DFT (r2SCAN) gives the (211) surface of Hf2ZrGe2 (P4/mbm) a r²SCAN adsorption energy of F of -2.898 eV.
the study of doping limits (r²SCAN, against HSE06's band edges) predicts that hafnium germanate (I4₁/amd) has a Fermi-level limit for hole doping, measured upward from the top of the valence band of 1.42 eV and an n-type pinning energy below the CBM of 1.12 eV.
DFT (PBEsol) predicts that ordered Ta₀.₅Nb₀.₅C (R3̄m) has a magnetization M of 0.0 μ_B/atom.
DFT (r2SCAN) gives a (100)-oriented surface of Al₃Fe₃Si₂ (P1̄) a work function of 4.5 eV.
a hydrogen-like model (on r²SCAN's band mass) predicts that Ga-site Zn in ordered Ga₀.₂Al₀.₈Sb (Imm2) (remark: a hydrogen-like estimate) has a deepest defect level measured from the nearest band edge of 0.03 eV and a dopant acceptor level above the VBM of 0.03 eV.
DFT (r2SCAN) gives BaPd3In2 (P6/mmm) an elastic shear modulus of 39 GPa and a Young's modulus (Y) of 102 GPa.
HSEsol gives Hg₂₇PS₂₆ (F4̄3m) a magnetization M of 0.0 μ_B/atom.
hybrid DFT (HSE06) predicts that BeHg₃Te₄ (I4̄2m) has a calculated energy band gap of 0.9 eV.
DD-r²SCANH with spin-orbit coupling predicts that Bi₂O₇Si₂ (C2/m) has an E_g^dir − E_g (DD-r2SCANH) of 0.05 eV.
DFT (r2SCAN) gives Ag2InAlO4 (P-3m1) a bulk modulus B of 145 GPa.
DFT (r2SCAN) predicts that a (101̄0)-oriented surface of N₂Sc₃Zn (P6₃/mmc) has a work function of 3.0 eV.
DFT (r2SCAN) gives the (100) surface of LiTmW2O8 (P2/c) (remark: 4f levels left out) an ionization potential of 7.5 eV.
HSE06 with spin-orbit coupling where it matters, at 300 K predicts that cubic calcium metatantalate has a conduction-band DOS effective mass from HSE06 of 0.97 mₑ.
DFT (r2SCAN) gives O₉Ti₃Y₂ (Pnma) an electron polaron level depth (E_CBM − ε_pol) of 0.50 eV and a self-trapping energy E_ST for electrons of 0.07 eV.
DFT (r2SCAN) predicts that CoFeSi (P3̄m1) (elements: metals) has a lowest antisite pair formation energy of -0.03 eV.
hybrid DFT (HSE06) gives HfO₅₆Y₁₆Zr₁₅ (R3̄m) a calculated energy gap including spin-orbit interaction of 4.43 eV.